- diamond (C), substitutional F (FC), charge +2, 1 unpaired electron: r2SCAN meta-GGA distance from F to C (the nearest C) 1.50 Å, stretching force constant between F and C (the nearest C) 0.0 eV/Å², distance from F to C (the 2nd nearest C) 1.91 Å, stretching force constant between F and C (the 2nd nearest C) -0.8 eV/Å², distance from F to C (the 3rd to 4th nearest C) 1.95 Å, stretching force constant between F and C (the 3rd to 4th nearest C) 1.0 eV/Å²